Calculated properties

According to HSEsol, SnW2O8 (P-3m1) has a theoretical E_gap of 5.58 eV.